DFT results

## regular Si-Si bond with added N near the interface of SiO₂ on Si₀.₇₅Ge₀.₂₅(001) strained to Si, at a depth of 1.6 Å in the Si₀.₇₅Ge₀.₂₅ from interface 1
DFT-HSE06 results
remark: one site in one model; its rebonding leaves an atom further out short of a bond; this method missed its lab check
isotropic Ge-73 hyperfine coupling constant of the atom with the largest spin density, charge state 0: -167.8 MHz

## S-substituted GaSb (F-43m, Sb-site dopant fraction 6.25%, dopant concentration 1.1×10²¹ cm⁻³), non-SOC calculation, ordered array of charge-neutral dopants, undoped r2SCAN+rVV10 cell parameters
HSE06 on r2SCAN geometries results
remark: this method missed its lab check
Burstein–Moss shift of the undoped host at the same electron concentration in the rigid-band approximation: 0.681 eV
electron optical mass (pristine host, rigid-band model, same carrier concentration): 0.203 m₀
unscreened plasma frequency ħω_p (rigid-band model of the undoped host, same electron density): 2.73 eV

## hafnium(IV) oxide (Pca2₁), silicon-on-hafnium substitution complexed with a tantalum-on-hafnium substitution (SiHf–TaHf), charge state -1, C1 symmetry
DFT-r2SCAN results
⟨d(Si–O)⟩ over 2 O neighbors of the defect Si: 1.768 Å
total magnetic moment (spin contribution): 0 μ_B

## SiHCl3 adsorbed on Si-terminated Mo3Si(110) precovered with 14.8 F per nm², 1.35 nm² cell
rev-vdW-DF2 results
remark: the surface itself rearranges; the layer rearranges into a lower form than its reference; may include a further rebuilding of the surface
longest chlorine-silicon bond length in the adsorbate: 2.05 Å
Si–H bond distance in the adsorbate: 1.48 Å

## Al(CH3)Cl2 adsorbed on Rh(100)
rev-vdW-DF2 results
remark: some starts fell apart, so it may be short-lived
ZPE change on adsorption: 0.01 eV
total net Bader charge summed over the adsorbate atoms: 0.23 e
change in work function due to adsorption of one adsorbate per 1.16 nm²: -0.15 eV
wavenumber of the stiffest harmonic adsorbate mode: 3024 1/cm

## Mg substituting for Co at the coincidence interface of Si-terminated CoSi₂(111) with N-terminated WC-type TaN(0001), areal solute density 1/0.86 nm⁻², commensurate 7:12 surface cells, θ = 10.9°, ε(TaN) = -2.2%, -2.2%
DFT-r2SCAN results
remark: not checked against measurements; an idealized interface, with no sites tried inside the TaN; may depend strongly on the coverage; a lower structure may exist; the clean interface may be only metastable; the solute relaxes over 1 Å off that site
segregation energy from its most stable form, off the lattice sites beside an empty Co site, in bulk CoSi2 (negative if bound) (most stable site): -3.53 eV

## single palladium adatom at an A-type step, with its square microfacet, on Ru(0001)
r2SCAN+rVV10 results
remark: the slab's magnetism may be an artefact
adsorption energy difference between the foot of the step and the terrace (step minus terrace, negative if the step is favored): -0.981 eV

## hafnium zirconate (Cmmm), interstitial gold atom (Auᵢ)
r2SCAN with HSE06 band edges results
remark: a lower state may be missing; spin-orbit coupling matters here, and is left out; less sure for a partly filled d or f shell; the carriers may be the host's own; an unsure finite-size correction; a charge may not be stable; the host's gap may be too narrow
transition level ε(3+/4+) measured from the VBM: 0.81 eV
transition level ε(3+/4+) measured down from the CBM: 4.49 eV

## amorphous oxide of In and Zn in the atomic ratio 1:1, O atom (bonded to 4 In; 3.13 Å from the defect) at an O vacancy with one H 2.2 Å away (charge -1; as H on metal; the missing O was bonded to 2 In and 1 Zn; the metals nearest to the vacant site are Zn at 1.7 Å, In at 1.7 Å, In at 1.9 Å, Zn at 3.1 Å and Zn at 3.5 Å)
LAK on r2SCAN geometries results
remark: such values missed their lab check; a learned potential made the glass; it may ionize in a larger cell; metals trap two of the electrons, and in HSE06 such forms are almost never as stable as charge +1
¹⁷O quadrupole coupling C_Q (eQV_zz/h): -0.68 MHz

## rhombohedral lanthanum aluminium oxide, magnesium-on-aluminum substitution (MgAl), net spin moment: 3 μB for charge +2, 2 μB for charge +1
DFT-HSE06 results
remark: such values missed their lab check
effective vibrational quantum ħΩ at charge +2 along the generalized coordinate Q between charge states +2 and +1: 26 meV
Franck–Condon shift dFC in charge state +1, from the geometry of charge state +2: 1.27 eV
SHR in charge state +1, from the geometry of charge state +2: 33
effective vibrational quantum ħΩ at charge +1 along the generalized coordinate Q between charge states +2 and +1: 33 meV

## amorphous In-Ga oxide (In:Ga = 3:1), O atom (bonded to 4 In at 2.17 to 2.24 Å), defect-free, quenched sample 5
HSE06 on r2SCAN geometries results
remark: such values missed their lab check; a learned potential made the glass
¹⁷O quadrupole coupling C_Q (eQV_zz/h): 2.17 MHz

## amorphous oxide of In and Zn in the atomic ratio 5:1, O atom (bonded to 4 In; 2.96 Å from the defect) at an O vacancy (charge 0; the missing O was bonded to 3 In; nearest metals In at 1.7 Å, In at 1.8 Å, In at 2.1 Å, In at 3.5 Å and In at 3.8 Å)
HSE06 on r2SCAN geometries results
remark: such values missed their lab check; a learned potential made the glass; it may ionize in a larger cell
¹⁷O quadrupole coupling C_Q (eQV_zz/h): 2.44 MHz